DFT results

Formula & Symmetry & Method & Remark & Lowest optical phonon at the zone centre (negative if imaginary) [cm⁻¹] \\
\hline
Fe2RuIn3 & P4/mmm & DFT (r2SCAN) & doubtful & 61.12 \\
YAgCuIn & F$\bar{4}$3m & PET-MAD-S 1.6 (machine-learned potential) & - & 94.86 \\